Simulation summary

Task: estimate the WC result for RuAl2 [No. 139] (-1% uniaxial strain along [110]).
Answer: energy relative to the unstrained cell 1.344 meV/atom and uniaxial stress, positive in tension -3.106 GPa

Q: What does EAM (force field) give for Fe2Co2Pd3 [No. 160] (+2.4% biaxial strain in the (0001) plane)?
A: The energy relative to the unstrained cell is 13.56 meV/atom and the mean in-plane stress, positive in tension is 6.598 GPa.

Q: What does PET-OMat-S (machine-learned potential) give for CoPt2Ni9 [No. 164] (+0.5% biaxial strain in the (0001) plane)?
A: The energy relative to the unstrained cell is 0.707 meV/atom and the mean in-plane stress, positive in tension is 1.941 GPa.

Q: What does SevenNet-l3i5 (machine-learned potential) give for UPdSb2 [No. 129] (+3% biaxial strain in the (001) plane, other dimensions held)?
A: The energy relative to the unstrained cell is 23.04 meV/atom and the mean in-plane stress, positive in tension is 5.020 GPa.

Task: estimate the GFN1-xTB (tight binding) result for ordered GaP0.5As0.375Sb0.125 [No. 156] (+2% uniaxial strain along [11-20]).
Answer: energy relative to the unstrained cell 2.333 meV/atom and uniaxial stress, positive in tension 1.615 GPa

Task: estimate the MACE-MPA-0 (machine-learned potential) result for AgCuO2 [No. 14] (+3.6% shear strain between [100] and [010]).
Answer: energy relative to the unstrained cell 1.754 meV/atom and shear stress 1.263 GPa

Q: What does PET-MAD-S 1.6+D3(BJ) (machine-learned potential) give for rhombohedral antimony(III) telluride (+2.25% shear strain between [1-100] and [0001])?
A: The energy relative to the unstrained cell is 1.012 meV/atom and the shear stress is 0.424 GPa.

Task: estimate the r²SCAN result for Ba6SnO8 [No. 225] (+3% biaxial strain in the (001) plane) (remark: doubtful: two programs disagree under PBEsol).
Answer: energy relative to the unstrained cell 14.74 meV/atom

Q: What does vdW-DF2 give for In2Al4AsPSb4 [No. 8] (+1.12% shear strain between [001] and [010]) (remark: doubtful: the k-mesh, or the interpolation on it, may be too coarse)?
A: The energy relative to the unstrained cell is 0.186 meV/atom and the shear stress is 0.189 GPa.

Q: What does PET-OMat-S (machine-learned potential) give for Ni2AuZn [No. 139] (-2.25% biaxial strain in the (001) plane, other dimensions held)?
A: The energy relative to the unstrained cell is 14.45 meV/atom and the mean in-plane stress, positive in tension is -8.226 GPa.

Task: estimate the r²SCAN result for CaAl2As2 [R-3m] (+5.4% shear strain between [1-100] and [11-20]).
Answer: energy relative to the unstrained cell 10.99 meV/atom and shear stress 2.792 GPa

Q: What does PET-OMAD-S+D3(BJ) (machine-learned potential) give for AgAlGeS4 [No. 82] (-2% uniaxial strain along [001])?
A: The energy relative to the unstrained cell is 0.703 meV/atom and the uniaxial stress, positive in tension is -0.523 GPa.

Q: What does PET-OMat-S (machine-learned potential) give for Ba2Li6In [P-3m1] (+3% uniaxial strain along [0001], other dimensions held)?
A: The energy relative to the unstrained cell is 2.068 meV/atom and the uniaxial stress, positive in tension is 0.706 GPa.

Task: estimate the r²SCAN result for Mg2Mo4NiRh5 [No. 139] (-1% biaxial strain in the (001) plane) (remark: doubtful).
Answer: energy relative to the unstrained cell 3.308 meV/atom

Q: What does PBEsol give for ordered W0.75Mo0.25O3 [No. 25] (+1% biaxial strain in the (010) plane, other dimensions held)?
A: The energy relative to the unstrained cell is 2.603 meV/atom and the mean in-plane stress, positive in tension is 3.356 GPa.

Q: What does PET-MAD-S 1.6 (machine-learned potential) give for ordered Ir2Te1.25S1.75 [No. 1] (-1.2% biaxial strain in the (001) plane)?
A: The energy relative to the unstrained cell is 4.982 meV/atom and the mean in-plane stress, positive in tension is -3.670 GPa.

Q: What does LDA give for Ga5PAs4 [Imm2] (+3% biaxial strain in the (001) plane, other dimensions held)?
A: The energy relative to the unstrained cell is 20.36 meV/atom and the mean in-plane stress, positive in tension is 4.660 GPa.

Q: What does r²SCAN give for P2-sodium cobalt oxide (+3% shear strain between [1-100] and [0001])?
A: The energy relative to the unstrained cell is 1.780 meV/atom and the shear stress is 2.016 GPa.

Q: What does PET-OMat-S (machine-learned potential) give for magnesium acetylide [No. 136] (+1.5% biaxial strain in the (100) plane)?
A: The energy relative to the unstrained cell is 1.075 meV/atom and the mean in-plane stress, positive in tension is 0.889 GPa.

Q: What does r²SCAN+D4 give for SbS [P-3m1] (-0.5% biaxial strain in the (0001) plane)?
A: The energy relative to the unstrained cell is 0.370 meV/atom and the mean in-plane stress, positive in tension is -0.458 GPa.

Q: What does MACE-MPA-0 (machine-learned potential) give for ordered Mg0.2Cd0.8O [No. 87] (-2% uniaxial strain along [100])?
A: The energy relative to the unstrained cell is 2.043 meV/atom and the uniaxial stress, positive in tension is -2.602 GPa.

Q: What does PBEsol give for ScInPbCl6 [No. 149] (+1% uniaxial strain along [0001])?
A: The energy relative to the unstrained cell is 0.049 meV/atom and the uniaxial stress, positive in tension is 0.088 GPa.

Task: estimate the HSE06 result for Y3Pd2In3 [No. 189] (-1.6% biaxial strain in the (0001) plane) (remark: doubtful).
Answer: energy relative to the unstrained cell 4.684 meV/atom

Task: estimate the PBEsol result for tetragonal calcium tungsten oxide (-3% uniaxial strain along [001]).
Answer: energy relative to the unstrained cell 4.764 meV/atom and uniaxial stress, positive in tension -3.628 GPa